Calculated properties

| Compound | Space group | Theory | Result |
|---|---|---|---|
| Re2Gd2Si2B | C2/m | r²SCAN | average volume of gadolinium atoms by Bader partitioning 17.0 Å^3; average volume of rhenium atoms by Bader partitioning 20.3 Å^3; average volume of silicon atoms by Bader partitioning 18.4 Å^3; average volume of boron atoms by Bader partitioning 12.7 Å^3 |
| Zr2CoAl3 intermetallic | P6_3/mmc | r²SCAN | average volume of zirconium atoms by Bader partitioning 16.3 Å^3; average volume of cobalt atoms by Bader partitioning 21.4 Å^3; average volume of aluminum atoms by Bader partitioning 15.2 Å^3 |
| GaInTeO6 | P-31c | r²SCAN | average volume of indium atoms by Bader partitioning 11.8 Å^3; average volume of gallium atoms by Bader partitioning 6.8 Å^3; average volume of tellurium atoms by Bader partitioning 8.3 Å^3; average volume of oxygen atoms by Bader partitioning 12.6 Å^3 |
| HfZr2Se6 (hafnium zirconium selenide) | P-31m | r²SCAN+rVV10 | average volume of hafnium atoms by Bader partitioning 13.1 Å^3; average volume of zirconium atoms by Bader partitioning 13.2 Å^3; average volume of selenium atoms by Bader partitioning 31.6 Å^3 |
| LiRbSeCl6 | P312 | r²SCAN+rVV10 | average volume of rubidium atoms by Bader partitioning 28.5 Å^3; average volume of lithium atoms by Bader partitioning 3.5 Å^3; average volume of selenium atoms by Bader partitioning 13.5 Å^3; average volume of chlorine atoms by Bader partitioning 31.8 Å^3 |
| CaPd2Sn2 | P4/nmm | r²SCAN | average volume of calcium atoms by Bader partitioning 15.2 Å^3; average volume of palladium atoms by Bader partitioning 24.1 Å^3; average volume of tin atoms by Bader partitioning 24.0 Å^3 |
| AcZr2F11 (actinium zirconium fluoride) | Ibam | r²SCAN | average volume of actinium atoms by Bader partitioning 21.1 Å^3; average volume of zirconium atoms by Bader partitioning 9.7 Å^3; average volume of fluorine atoms by Bader partitioning 15.5 Å^3 |
| LiTlI4 (lithium thallium iodide) | I-4 | r²SCAN+rVV10 | average volume of lithium atoms by Bader partitioning 4.0 Å^3; average volume of thallium atoms by Bader partitioning 27.2 Å^3; average volume of iodine atoms by Bader partitioning 51.9 Å^3 |